GaScY2 [P4/mmm, No. 123] was studied in r²SCAN, where its interband contribution to ε_2 at 0.5 eV equals 34, its interband contribution to ε_2 at 0.75 eV equals 34, its interband contribution to ε_2 at 1 eV equals 32, its interband contribution to ε_2 at 1.25 eV equals 25, its interband contribution to ε_2 at 1.5 eV equals 23 and its interband contribution to ε_2 at 2 eV equals 18.

Within r²SCAN, TaHfN [C2/m, No. 12] is found to have an interband contribution to ε_2 at 0.5 eV of 45, an interband contribution to ε_2 at 0.75 eV of 37, an interband contribution to ε_2 at 1 eV of 36, an interband contribution to ε_2 at 1.25 eV of 33, an interband contribution to ε_2 at 1.5 eV of 28 and an interband contribution to ε_2 at 2 eV of 19.

PdRh4Y5 [P4/mmm, No. 123] was studied in r²SCAN, where its interband contribution to ε_2 at 0.5 eV equals 73, its interband contribution to ε_2 at 0.75 eV equals 43, its interband contribution to ε_2 at 1 eV equals 27, its interband contribution to ε_2 at 1.25 eV equals 20, its interband contribution to ε_2 at 1.5 eV equals 14 and its interband contribution to ε_2 at 2 eV equals 9.0.

HfCo4In [F-43m] was studied in r²SCAN, where its interband contribution to ε_2 at 3 eV equals 15 and its interband contribution to ε_2 at 5 eV equals 9.2.

Within r²SCAN, V3Ta2C4 [C2/m, No. 12] is found to have an interband contribution to ε_2 at 3 eV of 15 and an interband contribution to ε_2 at 5 eV of 12.

Within r²SCAN, Mo6VTa2 [C2/m, No. 12] is found to have an interband contribution to ε_2 at 0.5 eV of 84, an interband contribution to ε_2 at 0.75 eV of 59, an interband contribution to ε_2 at 1 eV of 44, an interband contribution to ε_2 at 1.25 eV of 38, an interband contribution to ε_2 at 1.5 eV of 33 and an interband contribution to ε_2 at 2 eV of 28.

Within r²SCAN, Fe4TiY [F-43m, No. 216] is found to have an interband contribution to ε_2 at 3 eV of 15 and an interband contribution to ε_2 at 5 eV of 6.6.

Within r²SCAN+rVV10, Cu2GeTe4 [I-42m, No. 121] is found to have an interband contribution to ε_2 at 3 eV of 8.0 and an interband contribution to ε_2 at 5 eV of 10.

Mg2Ag9Zn [P4/mmm] was studied in r²SCAN, where its interband contribution to ε_2 at 0.5 eV equals 36, its interband contribution to ε_2 at 0.75 eV equals 9.9, its interband contribution to ε_2 at 1 eV equals 4.4, its interband contribution to ε_2 at 1.25 eV equals 2.4, its interband contribution to ε_2 at 1.5 eV equals 1.5 and its interband contribution to ε_2 at 2 eV equals 0.86.

Within r²SCAN, Zr2CS (zirconium carbosulfide) [R3m, No. 160] is found to have an interband contribution to ε_2 at 3 eV of 9.4 and an interband contribution to ε_2 at 5 eV of 9.0.

SrIr [P63/mmc] was studied in r²SCAN+rVV10, where its interband contribution to ε_2 at 0.5 eV equals 16, its interband contribution to ε_2 at 0.75 eV equals 20, its interband contribution to ε_2 at 1 eV equals 17, its interband contribution to ε_2 at 1.25 eV equals 12, its interband contribution to ε_2 at 1.5 eV equals 9.1 and its interband contribution to ε_2 at 2 eV equals 15.

AlGa2Ir2NiZr3 [Amm2, No. 38] was studied in r²SCAN, where its interband contribution to ε_2 at 3 eV equals 17 and its interband contribution to ε_2 at 5 eV equals 12.